Simulation summary

## bare α-quartz SiO2(0001), closed by siloxane bridges, band of the Hf-Cl stretch of Cl bonded to Hf (one mode per cell) at the reacting site after the step HfCl4 → HfCl3* + Cl*, 1.4 nm² cell
rev-vdW-DF2 results
remark: not checked against measurements; the product may have lower forms
infrared intensity per cell for polarization perpendicular to the surface: 17 km/mol

## MoCl4/CH3OH thermal ALD process for Mo on Mo(110), doses: 10 Pa for 2 s then 100 Pa for 10 s, with 5 s purges
a mean-field microkinetic model on optB88-vdW//rev-vdW-DF2 (worse than guessing on published processes) results
remark: this model missed its lab check; saturation is unsure, as dense layers rebuild the surface; no growth of Mo, with solid MoCl2 favoured; that may be false, as this functional puts deposition too far uphill
net Mo gain per ALD cycle at a substrate temperature of 100 °C: 0.00 atoms/nm²
net Mo gain per ALD cycle at a substrate temperature of 400 °C: 0.00 atoms/nm²

## hafnium oxide (Pca2_1), fluorine-for-oxygen substitution paired with a fluorine-for-oxygen substitution, ground-state structure at each charge state q
r²SCAN results
remark: the pair may not be bound; not checked against measurements
ε(2+/0) − E_v: 4.40 eV
pressure coefficient of the (+2/0) transition level relative to the valence band maximum: 2 meV/GPa
pressure coefficient of E_C − ε(+2/0): 9 meV/GPa

## InGaZnO4 (amorphous, quench rate = 270 K/ps), O atom (of a hydroxyl; neighbours Ga at 1.85 Å (which has 4 O), Zn at 1.99 Å (4 O); H at 0.975 Å; 0.98 Å from the defect) at an O vacancy holding two H (charge +2; as one H on metal and a hydroxyl; the missing O was bonded to 1 In, 1 Ga and 2 Zn; nearest metals Ga at 1.8 Å, In at 2.1 Å, Zn at 2.4 Å, Zn at 2.5 Å and In at 3.5 Å)
HSE06 ΔSCF on r²SCAN geometries results
remark: a learned potential made the glass; without the cell's charged background, about 0.2 eV higher per unit of positive charge
oxygen 1s core-level binding energy minus its mean value in the film without defects: 2.04 eV